First-principles data

r2SCAN+U predicts that tetragonal spinel ferrous chromite (temp. 600 K) has a grain-interior phonon thermal conductivity parallel to a at 100 nm grain size of 5.7 W m⁻¹ K⁻¹, a single-grain lattice thermal conductivity κ_l (b axis, 100 nm grain) of 5.7 W m⁻¹ K⁻¹ and a lattice thermal conductivity κ_L of an individual 100 nm crystallite along the c axis of 5.5 W m⁻¹ K⁻¹.

r2SCAN+U predicts that VO(SeO3) (P21/c) (at 600 K) has a grain-interior phonon thermal conductivity parallel to a at 100 nm grain size of 1.4 W m⁻¹ K⁻¹, a single-grain lattice thermal conductivity κ_l (b axis, 100 nm grain) of 2.0 W m⁻¹ K⁻¹ and a lattice thermal conductivity κ_L of an individual 100 nm crystallite along the c axis of 2.3 W m⁻¹ K⁻¹.

r2SCAN+U gives BaNi2O8P2 (R-3, #148) (temp. 600 K) a grain-interior phonon thermal conductivity parallel to a at 100 nm grain size of 2.8 W m⁻¹ K⁻¹, a single-grain lattice thermal conductivity κ_l (b axis, 100 nm grain) of 2.8 W m⁻¹ K⁻¹ and a lattice thermal conductivity κ_L of an individual 100 nm crystallite along the c axis of 1.2 W m⁻¹ K⁻¹.

r²SCAN predicts that Ba2O10Ta2Te (Pbca, #61) (temp. 600 K) has a grain-interior phonon thermal conductivity parallel to a at 100 nm grain size of 1.6 W m⁻¹ K⁻¹, a single-grain lattice thermal conductivity κ_l (b axis, 100 nm grain) of 0.87 W m⁻¹ K⁻¹ and a lattice thermal conductivity κ_L of an individual 100 nm crystallite along the c axis of 1.3 W m⁻¹ K⁻¹.

r2SCAN+rVV10 predicts that As3BrHg2 (C2/c, #15) (temp. 300 K) has a grain-interior phonon thermal conductivity parallel to a at 100 nm grain size of 1.0 W m⁻¹ K⁻¹, a single-grain lattice thermal conductivity κ_l (b axis, 100 nm grain) of 0.80 W m⁻¹ K⁻¹ and a lattice thermal conductivity κ_L of an individual 100 nm crystallite along the c axis of 0.67 W m⁻¹ K⁻¹.

r²SCAN predicts that K2Y4Cu4Se9 (C2/m) (at 300 K) has a grain-interior phonon thermal conductivity parallel to a at 100 nm grain size of 0.83 W m⁻¹ K⁻¹, a single-grain lattice thermal conductivity κ_l (b axis, 100 nm grain) of 1.6 W m⁻¹ K⁻¹ and a lattice thermal conductivity κ_L of an individual 100 nm crystallite along the c axis of 0.79 W m⁻¹ K⁻¹.

r2SCAN+U gives FeCrV4O12 (C2) (at 600 K) a grain-interior phonon thermal conductivity parallel to a at 100 nm grain size of 1.5 W m⁻¹ K⁻¹, a single-grain lattice thermal conductivity κ_l (b axis, 100 nm grain) of 1.9 W m⁻¹ K⁻¹ and a lattice thermal conductivity κ_L of an individual 100 nm crystallite along the c axis of 2.3 W m⁻¹ K⁻¹.

r²SCAN predicts that LuWO4Cl (P-1) (at 600 K) has a grain-interior phonon thermal conductivity parallel to a at 100 nm grain size of 1.2 W m⁻¹ K⁻¹, a single-grain lattice thermal conductivity κ_l (b axis, 100 nm grain) of 1.4 W m⁻¹ K⁻¹ and a lattice thermal conductivity κ_L of an individual 100 nm crystallite along the c axis of 1.3 W m⁻¹ K⁻¹.